Calculated properties

Compound; Case; Theory; Remark; Result
the gas-phase insertion SiH3CH3 + SiH2 → CH3SiH2SiH3; -; transition-state theory with Eckart tunneling on ωB97M-V//ωB97X-D3(BJ); "this method missed its lab check on rates; in ωB97M-V at 300 °C it's limited by collisions, so only an upper bound; overstated, as the saddle lies below the reactants; may be far slower at low pressure"; "log10 of the reaction efficiency k/k_coll at 100 °C in the high-pressure limit 0.0; log10 of the reaction efficiency k/k_coll at 200 °C in the high-pressure limit 0.0; log10 of the reaction efficiency k/k_coll at 300 °C in the high-pressure limit -0.1; log10 of the reaction efficiency k/k_coll at 400 °C in the high-pressure limit -0.3"
bare W(110) surface; "reaction Mo(CO)6 → Mo(CO)5* + CO* at a full inhibitor layer of iodoethane (bound by EtI → C2H4* + I* + ½ H2; 2.7 per nm²), less one molecule per cell,, 1.48 nm² cell, gas at 10 Pa"; transition-state theory on optB88-vdW//r2SCAN+rVV10; "not checked against measurements; an upper limit; the inhibitors move aside, over an unknown barrier; the reference layer relaxed to a lower form; with estimated vibrations"; log10 of the reaction probability per surface collision at 250 °C 0.0
amorphous HfO2 film surface with an areal OH density of 6.7/nm²; "reaction O-H* + Ru(EtCp)2 → O-Ru(EtCp)* + EtCpH (Ru(EtCp)2 = bis(ethylcyclopentadienyl)ruthenium) at a full inhibitor layer of aniline (bound by aniline + OH* → C6H6N* + H2O; 4.2 per nm²), less one molecule per cell,, 1.19 nm² cell, gas at 10 Pa"; transition-state theory on HSE06-D3(BJ)//r2SCAN+rVV10; "not checked against measurements; no saddle was found; one patch of a glass that a learned potential made; the products lie above the transition state; with estimated vibrations"; log10 of the reaction probability per surface collision at 250 °C -16.2
a-MoO3 surface (4.1 OH nm⁻²) representing the native oxide of molybdenum; reaction O-H* + HfCp(OMe)3 → O-Hf(C5H5)(OMe)2* + MeOH (HfCp(OMe)3 = (cyclopentadienyl)trimethoxohafnium), 1.46 nm² cell, gas at 10 Pa; transition-state theory on HSE06-D3(BJ)//r2SCAN+rVV10; "r2SCAN+rVV10 missed its lab check on sticking probabilities; an upper limit; from a constrained structure, not a true saddle; one patch of a glass that a learned potential made; with estimated vibrations"; log10 of the reaction probability per surface collision at 250 °C -1.1
bare Mo(110); reaction TaCl5 → TaCl2* + Cl* + Cl* + Cl* (in which further bonds part too), 1.12 nm² cell, gas at 10 Pa; transition-state theory on optB88-vdW//r2SCAN+rVV10; "r2SCAN+rVV10 missed its lab check on sticking probabilities; a higher saddle may lie on the way; an upper limit; no saddle was found"; log10 of the reaction probability per surface collision at 250 °C 0.0
gas-phase ligand exchange Ir(MeCp)(cod) + AlH3 → IrH(cod) + AlH2(MeCp); cod: 1,5-cyclooctadiene; transition-state theory with Eckart tunneling on ωB97M-V//ωB97X-D3(BJ); "not checked against measurements; in ωB97M-V at 300 °C it's limited by the products' separation, so only an upper bound; one step's saddle wasn't found in DFT"; "log10 of the reaction efficiency k/k_coll at 100 °C in the high-pressure limit -18.4; log10 of the reaction efficiency k/k_coll at 200 °C in the high-pressure limit -13.9; log10 of the reaction efficiency k/k_coll at 300 °C in the high-pressure limit -11.0; log10 of the reaction efficiency k/k_coll at 400 °C in the high-pressure limit -8.9"
gas-phase reaction Si(OCH3)3(CH2CH2CH3) + cyclo[OSiH2OSiH2OSiH2OSiH2] → Si(OCH3)2(CH2CH2CH3)(OSiH2OSiH2OSiH2OSiH2OCH3); "second reactant: a molecular model of a siloxane ring of four Si; surface modeled: silica"; transition-state theory with Eckart tunneling on ωB97M-V//ωB97X-D3(BJ); not checked against measurements; "log10 of the reaction efficiency k/k_coll at 100 °C in the high-pressure limit -19.4; log10 of the reaction efficiency k/k_coll at 200 °C in the high-pressure limit -17.0; log10 of the reaction efficiency k/k_coll at 300 °C in the high-pressure limit -15.5; log10 of the reaction efficiency k/k_coll at 400 °C in the high-pressure limit -14.3"
gas-phase abstraction Ru(cymene)(tmm) + H → Ru(cyclo[C(CH(CH2)(CH3))CHCHC(CH3)CHCH])(tmm) + H2; cymene: p-cymene, tmm: trimethylenemethane; transition-state theory with Eckart tunneling on ωB97M-V//ωB97X-D3(BJ); not checked against measurements; "log10 of the reaction efficiency k/k_coll at 100 °C in the high-pressure limit -7.6; log10 of the reaction efficiency k/k_coll at 200 °C in the high-pressure limit -6.6; log10 of the reaction efficiency k/k_coll at 300 °C in the high-pressure limit -5.9; log10 of the reaction efficiency k/k_coll at 400 °C in the high-pressure limit -5.3"